Simulation summary

Task: estimate the r²SCAN+rVV10 result for titanium on the aluminum site (site 2 of 2) in monoclinic CaAl₂O₄ (P2₁/m) (1-in-16 replacement).
Answer: calculated max. energy gap near E_F 3.642 eV and calculated energy of the lowest unoccupied state relative to the highest occupied state 0.969 eV

Task: estimate the hybrid DFT (HSE06) result for monoclinic Sc₂Ag₆As₄O₁₅N (Cm).
Answer: unit cell dimension a 16.53 Å, lattice parameter b 5.764 Å and c 9.164 Å

Q: What does DFT (r2SCAN) give for the (11-20) surface of Pb2Cd2SnSe5 (R-3m) (8.4 Å film)?
A: The E_surf is 0.27 J/m².

Task: estimate the DFT-PBEsol result for CoNb3S6 (P6322).
Answer: density of electronic states g(E) within roughly 0.4 eV on either side of the Fermi level 0.505 states/eV per atom

Task: estimate the r²SCAN+rVV10 result for a (110)-oriented surface of tetragonal V₃Cr₅ (P4/mmm) (6.1 Å thick film).
Answer: density of electronic states g(E) within roughly 0.2 eV on either side of the Fermi level 1.192 states/eV per atom

Q: What does DFT (r2SCAN) give for Sr2CoCuP2 (P-6m2) (remark: doubtful)?
A: The net spin moment is 0.23 μB per atom.

Task: estimate the PET-OMat-S (machine-learned potential) result for a (010)-oriented surface of orthorhombic Ru₂Si (Pnma) (4.0 Å thick film).
Answer: E_surf 2.27 J/m²

Q: What does DFT-PBEsol give for monoclinic MgIn₂ (Cm)?
A: The density of electronic states g(E) within roughly 0.2 eV on either side of the Fermi level is 0.437 states/eV per atom.

Q: What does DFT (r2SCAN) give for a (010)-oriented surface of monoclinic La₂CoMnO₆ (P2₁/c) (5.4 Å thick film)?
A: The ionisation energy is 5.04 eV.

Task: estimate the TASK result for InAlPSb (Cc) (remark: doubtful).
Answer: conduction-band effective mass 0.22 m0

Task: estimate the MACE-MPA-0 (machine-learned potential) result for RuIrNi2Al4 (R-3m) (remark: without LO-TO splitting).
Answer: maximum zone-center phonon frequency (no LO-TO splitting) 322 cm-1

Task: estimate the EAM (force field) result for Ti5Ni4Pd2Al (Imm2).
Answer: volume 15.0 Å³/atom

Task: estimate the SCAN result for a (110)-oriented surface of cubic CaTiF₆ (Fm3̄m) (11.6 Å thick film) (remark: doubtful: it includes the strain energy of another functional's geometry).
Answer: E_surf 0.59 J/m²

Task: estimate the DFT (r2SCAN) result for orthorhombic Cs₄CuAgNb₂S₈ (F222).
Answer: orientationally averaged effective hole mass (harmonic average) 2.670 m0 and alloy formation enthalpy from the Fddd parent compounds Cs₂AgNbS₄ and Cs₂CuNbS₄ 6.268 meV/atom

Q: What does WC give for MnFe3Te4 (P-43m) (remark: not the ground state)?
A: The ΔH_f is 0.20 eV per atom.

Q: What does SOGGA give for Pb substituting for Si in CaAl2Si2 (P63/mmc) (1 in 12)?
A: The density of electronic states g(E) within roughly 0.4 eV on either side of the Fermi level is 0.229 states/eV per atom.

Task: estimate the DFT (LDA) result for a (101)-oriented surface of tetragonal Rh₂CoAl₃ (P4/mmm) (11.1 Å thick film).
Answer: net spin moment 0.00 μB per atom

Q: What does r²SCAN+SOC give for a (010)-oriented surface of monoclinic ordered CdS₀.₂₅Se₀.₇₅ (C2/m) (3.9 Å thick film)?
A: The CBM depth below vacuum is 4.15 eV.

Task: estimate the DFT-PBEsol result for the (010) surface of SrLa5Ag6 (Cmmm) (8.0 Å film).
Answer: E_vac − E_F 2.99 eV

Task: estimate the DFT-PBEsol result for gallium on the germanium site (5-fold site) in post-titanite CaGe₂O₅ (1-in-8 replacement).
Answer: total spin moment m_s of the cell 1 μB and largest local magnetic moment (spin contribution) 0.170 μB

Task: estimate the DFT-PBEsol result for hexagonal BaRh₃Ge₂ (P6/mmm).
Answer: density of electronic states g(E) within roughly 0.4 eV on either side of the Fermi level 0.360 states/eV per atom

Task: estimate the PET-MAD-S 1.6 (machine-learned potential) result for KPbBr3 (Cmcm).
Answer: volume 35.2 Å³/atom

Task: estimate the DFT-PBEsol result for a neutral oxygen vacancy defect (6-fold site) in orthorhombic Ba₂Sc₂O₅ (Ima2) (pure-element reservoirs, 36-atom supercell).
Answer: formation enthalpy 6.43 eV

Task: estimate the vdW-DF-cx result for a (010)-oriented surface of PtSn4-type IrSn₄ (17.2 Å thick film).
Answer: E_vac − E_F 4.26 eV